crystal & space group & method & remark & theoretical bandgap [eV] & lab value \\
\hline
arsenopyrite (iron sulfarsenide) & - & G0W0 with spin-orbit coupling & - & 0.9 & band gap = 0.78 eV \\
Si$_{3}$P$_{4}$ & I$\bar{4}$2m & DFT-HSE06 & - & 1.1 & - \\
In4Se & I4/m & DFT-HSE06 & - & 0.0 & - \\
polonium dioxide & Fm$\bar{3}$m & DFT-HSE06 & - & 2.6 & - \\
Zn$_{3}$Mo$_{2}$O$_{9}$ & P2$_{1}$/m & DD-RSH-CAM with spin-orbit coupling & - & 6.5 & - \\
KPrPdO$_{3}$ & C2/m & GW (G0W0 from r2SCAN) & 4f levels left out & 2.4 & - \\
wurtzite-derived Mg$_{2}$SbN$_{3}$ & Cmc2$_{1}$ & HSE06+D3 & - & 2.9 & - \\
In$_{2}$HfS$_{3}$ & P2$_{1}$/m & DFT-HSE06 & - & 0.1 & - \\
LaBi$_{3}$S$_{6}$ & P2$_{1}$/m & DFT-HSE06 & - & 1.9 & - \\
LuYO3 & P63cm & DFT-HSE06 & - & 4.8 & - \\
NaScHfO$_{4}$ & Pmc2$_{1}$ & DFT-HSE06 & - & 5.8 & - \\
Ca$_{7}$Cd(O$_{2}$)$_{8}$ & P1 & r2SCAN0 & - & 6.0 & - \\
Rb2SiF6 & Fm-3m & G0W0 with spin-orbit coupling & - & 12.7 & - \\
YBi$_{2}$TaO$_{7}$ & Imma & r2SCANh & - & 3.3 & - \\